Q: What does r2SCAN with HSE06 band edges + a polaron self-interaction correction give for a hafnium-for-tantalum substitution in ferroelectric LiTaO3 (remark: spin-orbit coupling matters here, and is left out; less sure for a partly filled d or f shell; the carriers may be the host's own; a charge may not be stable; the host's gap is unsure; this method missed its lab check)?
A: The (0/3+) defect level above the top of the valence band is 0.89 eV and the (0/3+) defect level below the bottom of the conduction band is 4.55 eV.

Q: What does DFT (r2SCAN) give for migration of the nitrogen interstitial in rock-salt TiC (No. 225) (path: the lowest for long-range travel) (remark: a rival form or path lies close; not checked against measurements)?
A: The pressure derivative of the migration barrier, dE_m/dP is 2.1 Å³, the rate of change of the diffusion barrier with equibiaxial tensile strain in the (001) plane, lowest value over orientations is -60 meV/%, the highest slope of migration energy vs. tensile biaxial strain in the (001) plane among hop orientations is -39 meV/%, the lowest (signed) strain coefficient of the migration energy among orientations, under uniaxial tension along [100] is -33 meV/% and the maximum strain derivative of the migration barrier over orientations, uniaxial stress along [100] (tensile strain positive) is -16 meV/%.

Q: What does LAK on r2SCAN geometries give for an O atom (bonded to 4 In; to 3 In without the defect; 2.52 Å from the defect) at interstitial H (charge -1; as H on metal; nearest metals In at 1.9 Å, In at 1.9 Å, In at 2.1 Å, In at 3.0 Å and In at 3.2 Å) in non-crystalline In-Zn oxide of metal composition In:Zn = 5:1 (remark: such values missed their lab check; a learned potential made the glass; usually not the lowest form at this charge)?
A: The ¹⁷O QCC (C_Q) is 2.54 MHz.

Q: What does harmonic transition-state theory on optB88-vdW//rev-vdW-DF2 give for the reaction Mo((CH3)3CN)(N(CH3)2)* → Mo(N(CH3)2)* + (CH3)3CN* on Si-terminated Mo3Si(110) (remark: the same calculation in rev-vdW-DF2 missed its lab check on barriers; the barrier may be too low, as DFT didn't follow the whole path)?
A: The log10(k_f/s⁻¹) at 200 °C is 2.7, the log10(k_f/s⁻¹) at 300 °C is 4.6, the log10(k_f/s⁻¹) at 400 °C is 5.9 and the log10 k_b (s⁻¹ per site, unit coverages) at 300 °C is 7.5.

Task: estimate the ωB97M-V//ωB97X-D3(BJ) result for the gas-phase dissociative electron attachment e⁻ + SiBr(NMe2) → SiBr + NMe2⁻ (remark: not checked against measurements).
Answer: thermochemical threshold at 0 K 3.57 eV

Task: estimate the transition-state theory on r2SCAN-D4//PBE0-D3(BJ) result for the gas-phase reaction Rh(dmap)3 + H2 → RhH(dmap)2 + Hdmap (dmap: 1-dimethylamino-2-propoxo) (remark: not checked against measurements; oxidative addition wasn't searched).
Answer: decadic logarithm of the rate per molecule (s⁻¹) at T = 200 °C with 100 Pa of the co-reactant -2.1, decadic logarithm of the rate per molecule (s⁻¹) at T = 300 °C with 100 Pa of the co-reactant -1.0 and decadic logarithm of the rate per molecule (s⁻¹) at T = 400 °C with 100 Pa of the co-reactant -0.2

Task: estimate the rev-vdW-DF2 result for SiHOC(CF3)(CHC(CF3)(O)) on the (211) surface of rhodium (remark: this method missed its lab check; some starts fell apart, so it may be short-lived).
Answer: formation energy relative to H2O(g), CH4(g), SiH4(g), HF(g) and H2(g) 5.80 eV

Q: What does PBEsol ΔSCF on r2SCAN+rVV10 geometries give for a C atom (in C3H6O; bonded to O and 2 C, and to O of the surface) of reacted acetone (inserted into a surface Si-O bond) on am-SiO2 with a surface OH concentration of 4.1 per nm² (coverage 0.69 per nm²) (remark: its lab check passed, but had no case like this; one small patch, and a learned potential made the glass; the surface is metastable, as it has a lower form; other products may be lower)?
A: The C 1s binding energy (referenced to the vacuum level of the adsorbate-free surface, calibrated to one measured line) is 294.31 eV.

Task: estimate the DFT (r2SCAN) result for an In atom (bonded to 5 O; to 6 O without the defect; 2.40 Å from the defect) at an O vacancy (charge +2; the missing O was bonded to 2 In and 1 Ga; nearest metals In at 2.3 Å, In at 2.4 Å, Ga at 2.6 Å, Zn at 3.4 Å and Ga at 3.5 Å) in amorphous In-Ga-Zn oxide (In:Ga:Zn = 3:1:2) (remark: not checked against measurements; a learned potential made the glass; without the cell's charged background, about 0.2 eV higher per unit of positive charge; with the core hole its sign may differ).
Answer: initial-state In 1s core-level shift (CLS) from the mean In binding energy in the defect-free film -0.30 eV and initial-state In 1s core-level shift (CLS) from the same atom's binding energy in the pristine structure 0.12 eV

Q: What does DFT (r2SCAN) give for the 90° Shockley partial in BN (F-43m) (Burgers vector 1/6⟨112⟩, line along ⟨110⟩, glide plane (111), lowest core structure found, dipole array with cores 12 Å apart) (remark: the same calculation in HSE06 missed its lab check)?
A: The topmost filled level over both cores, measured from the top of the bulk valence band, at a bulk gap of 5.0 eV is 1.83 eV and the lowest unoccupied state above the bulk valence band maximum, over both dislocation cores, for a bulk band gap of 5.0 eV is 2.40 eV.

Task: estimate the rev-vdW-DF2 on r2SCAN+rVV10 geometries result for one Ta atom on free-standing monolayer h-BN with a 21.8° tilt boundary of pentagons and heptagons, with N-N bonds (remark: not checked against measurements).
Answer: barrier to cross the sheet from its most stable binding site 4.85 eV

Task: estimate the DFT (r2SCAN) result for a Ga atom (with a share of the trapped electrons; neighbours O at 1.86, 1.91 and 1.95 Å; nearest metal In at 2.60 Å; 2.54 Å from the defect) at an O vacancy holding one H (charge -1; as H on metal; the missing O was bonded to 2 In, 1 Ga and 1 Zn; nearest metals In at 2.0 Å, Zn at 2.0 Å, Ga at 2.5 Å, In at 2.6 Å and Zn at 3.1 Å) in amorphous 1:3:6 indium-gallium-zinc oxide (remark: such values missed their lab check; a learned potential made the glass; the structure isn't a minimum in HSE06; metals trap two of the electrons, and in HSE06 such forms are almost never as stable as charge +1; includes a lasting rearrangement of the glass; the sign means little, as η is near 1).
Answer: nuclear quadrupole coupling constant C_Q of ⁷¹Ga -20.7 MHz and asymmetry parameter of the nuclear quadrupole interaction 0.96

Q: What does DFT (r2SCAN) give for interstitial H in amorphous In-Sn-Zn oxide (In:Sn:Zn = 3:1:2) (charge -1, as a hydroxyl whose O is bonded to Sn at 2.14 Å, In at 2.17 Å, with the next O 1.72 Å from H) (remark: a learned potential made the glass; this method's wavenumbers just missed their lab check)?
A: The O-H stretching frequency in the harmonic approximation is 3135 cm^-1, the O-H bond length is 0.993 Å and the Bader charge of H is 0.62 e.

Task: estimate the harmonic transition-state theory on RPBE//rev-vdW-DF2 result for Ir(cyclo[C(CHCH3)CHCHCHCH])(chd)* → Ir(chd)* + cyclo[C(CHCH3)CHCHCHCH]* on Ir(111) (chd: 1,3-cyclohexadiene).
Answer: log10(k_f/s⁻¹) at 200 °C 11.2, log10(k_f/s⁻¹) at 300 °C 11.7, log10(k_f/s⁻¹) at 400 °C 12.1 and log10 k_b (s⁻¹ per site, unit coverages) at 300 °C 0.1

Task: estimate the r2SCAN+rVV10 result for the reaction B-C + NH3 → B-NH2 + H-C of one molecule with one B-C bond in amorphous SiBCN with 8% H (modelled as Si28B24N54C8H10) (at one 1.62 Å bond picked as typical, with the attacked B bonded to 2 N and 1 C, and the leaving C to 3 B and 1 Si at angles of 104°, 113° and 133° to the bond, in the product) (remark: the glass is a bond-switching model).
Answer: q_Bader(attacked B) 2.28 e, Bader charge on the leaving C atom -2.08 e, Bader charge q of the N from the incoming molecule -1.58 e and transferred-H Bader charge 0.06 e

Q: What does DFT-PBEsol give for the Si vacancy on Si-terminated fluorite NiSi2(311) (ideal cut, lowest-energy termination) (remark: the same calculation in r2SCAN missed its lab check on pure metals' adatoms; a lower form of the defect may exist; this ideal face wouldn't be stable in equilibrium)?
A: The activation energy for migration along [0-11] is 0.75 eV and the migration energy barrier transverse to [0-11] is 1.21 eV.